UCdPN (P4/nmm, #129) / r²SCAN / theoretical density 9.01 g/cm³ / formation energy ΔE_cp relative to the most competing phases 120 meV atom⁻¹ / energy of cohesion 4.61 eV per atom
Cs2CuTaSe4 (Fddd, #70), temperature: 300 / Boltzmann equation in the hybrid HSE06 / average lattice thermal conductivity at room temperature from the Boltzmann transport equation (HSE06) 0.36 W/m-K / κ_L along the lowest-κ direction at room temperature (HSE06, BTE) 0.17 W/m-K / max-to-min anisotropy ratio of the phonon thermal conductivity at room temperature from HSE06 BTE calculations 4.19 / mean phonon Γ/ω (HSE06, 300 K) 6.9 % / HSE06 coherence fraction κ_C/(κ_P + κ_C) at room temperature 29 %